Calculated properties

H/Si(100)-(2×1) at one H per dimer atom, HfCl4 adsorbed, slab cell with a surface area of 1.18 nm² | optB88-vdW//r²SCAN+rVV10 (remark: not checked against measurements) | molecular adsorption energy, E(surface + molecule) − E(surface) − E(molecule): -0.57 eV
bare W(110) slab, bis(cyclopentadienyl)dimethylhafnium adsorbed on a full inhibitor layer of trimethoxy(propyl)silane (bound by Si(nPr)(OMe)3 → SiC5H13O2* + CH2O* + ½ H2; 2.0 per nm²), less one molecule per cell,, slab cell with a surface area of 1.48 nm² | r²SCAN+rVV10 (remark: not checked against measurements; the reference layer relaxed to a lower form) | molecular adsorption energy, E(surface + molecule) − E(surface) − E(molecule): -1.86 eV
bare Cu(111), MoO2Cl2 adsorbed on a full inhibitor layer of ethanol (bound by EtOH → C2H5O* + ½ H2; 4.7 per nm²), less one molecule per cell,, 1.48 nm² cell | r²SCAN+rVV10 (remark: not checked against measurements; a better pose may have been missed; the inhibitors move aside, over an unknown barrier) | molecular adsorption energy, E(surface + molecule) − E(surface) − E(molecule): -1.88 eV
non-crystalline SiO2 with 4.1 surface OH groups per square nanometer, tetrakis(dimethylamido)hafnium adsorbed on a full inhibitor layer of 1,2,4-triazole (bound by triazole + OH* → C2H2N3* + H2O; 3.4 per nm²), less one molecule per cell,, slab cell with a surface area of 1.45 nm² | rev-vdW-DF2//r²SCAN+rVV10 (remark: not checked against measurements; one patch of a glass that a learned potential made; the slab has a lower form) | molecular adsorption energy, E(surface + molecule) − E(surface) − E(molecule): -0.96 eV
non-crystalline Al2O3 with 7.2 surface OH groups per square nanometer, isopropoxodimethylaluminium adsorbed on a full inhibitor layer of bis(dimethylamino)dimethylsilane (bound by SiMe2(NMe2)2 + H* → SiC4H12N* + C2H7N; 1.8 per nm²), less one molecule per cell,, slab cell with a surface area of 1.11 nm² | HSE06-D3(BJ)//r²SCAN+rVV10 (remark: not checked against measurements; one patch of a glass that a learned potential made; the slab has a lower form) | molecular adsorption energy, E(surface + molecule) − E(surface) − E(molecule): -2.54 eV
bare Pt(111) slab, acetic acid adsorbed, slab cell with a surface area of 1.07 nm² | r²SCAN+rVV10 (remark: its electronic state is in doubt) | molecular adsorption energy, E(surface + molecule) − E(surface) − E(molecule): -0.87 eV
bare Ru(0001) slab, tricarbonyl(trimethylenemethane)ruthenium adsorbed on a full inhibitor layer of ethanol (bound by EtOH → C2H5O* + ½ H2; 5.7 per nm²), slab cell with a surface area of 1.57 nm² | r²SCAN+rVV10 (remark: not checked against measurements; it binds more strongly between the inhibitors) | molecular adsorption energy, E(surface + molecule) − E(surface) − E(molecule): -0.47 eV
amorphous HfO2 with 6.7 OH per nm², bis(ethylcyclopentadienyl)ruthenium adsorbed on a full inhibitor layer of acetic acid (bound by AcOH + OH* → C2H3O2* + H2O; 6.7 per nm²), less one molecule per cell,, 1.19 nm² cell | HSE06-D3(BJ)//r²SCAN+rVV10 (remark: not checked against measurements; one patch of a glass that a learned potential made) | molecular adsorption energy, E(surface + molecule) − E(surface) − E(molecule): -0.71 eV
Cu native-oxide surrogate, Cu2O(100) with 5.6 bridging OH per square nanometer, bis(ethylcyclopentadienyl)ruthenium adsorbed, slab cell with a surface area of 1.43 nm² | optB88-vdW//r²SCAN+rVV10 (remark: not checked against measurements) | molecular adsorption energy, E(surface + molecule) − E(surface) − E(molecule): -1.17 eV
clean Si0.5Ge0.5(100)-p(2×2) with buckled dimers, GeCl4 adsorbed, slab cell with a surface area of 1.22 nm² | rev-vdW-DF2//r²SCAN+rVV10 (remark: not checked against measurements; one random arrangement of the alloy) | molecular adsorption energy, E(surface + molecule) − E(surface) − E(molecule): -0.45 eV
amorphous Si3N4, surface groups: 4.3 NH2/nm² + 4.3 NH/nm², phenol adsorbed, slab cell with a surface area of 1.16 nm² | ωB97M-V//r²SCAN+rVV10 (remark: not checked against measurements; one patch of a glass that a learned potential made; the slab has a lower form) | molecular adsorption energy, E(surface + molecule) − E(surface) − E(molecule): -1.09 eV
bare TiN(100), tricarbonyl(trimethylenemethane)ruthenium adsorbed on a full inhibitor layer of bis(dimethylamino)dimethylsilane (bound by SiMe2(NMe2)2 → SiC4H12N* + C2H6N*; 1.1 per nm²), 1.78 nm² cell | r²SCAN+rVV10 (remark: not checked against measurements; its electronic state is in doubt) | molecular adsorption energy, E(surface + molecule) − E(surface) − E(molecule): -0.77 eV
bare WC(0001), ending in W, MoOCl4 adsorbed, 0.88 nm² cell | optB88-vdW//r²SCAN+rVV10 (remark: not checked against measurements) | molecular adsorption energy, E(surface + molecule) − E(surface) − E(molecule): -3.63 eV
amorphous Ta2O5 with 4.7 OH per nm², MoO2Cl2 adsorbed on a full inhibitor layer of ethanol (bound by EtOH + OH* → C2H5O* + H2O; 4.7 per nm²), 1.27 nm² cell | rev-vdW-DF2//r²SCAN+rVV10 (remark: not checked against measurements; one patch of a glass that a learned potential made; the slab has a lower form) | molecular adsorption energy, E(surface + molecule) − E(surface) − E(molecule): -0.66 eV
GaN(0001) fully covered by OH and H2O in a 3:1 ratio, one per top Ga site, butanethiol adsorbed, slab cell with a surface area of 1.05 nm² | ωB97M-V//r²SCAN+rVV10 (remark: not checked against measurements; the polar slab has an unscreened field; the slab has a lower form) | molecular adsorption energy, E(surface + molecule) − E(surface) − E(molecule): -0.61 eV
bare Co(0001) slab, bis(ethylcyclopentadienyl)ruthenium adsorbed on a full inhibitor layer of bis(dimethylamino)dimethylsilane (bound by SiMe2(NMe2)2 → SiC6H17N2* + ½ H2; 0.7 per nm²), slab cell with a surface area of 1.47 nm² | optB88-vdW//r²SCAN+rVV10 (remark: not checked against measurements; the inhibitors move aside, over an unknown barrier) | molecular adsorption energy, E(surface + molecule) − E(surface) − E(molecule): -0.70 eV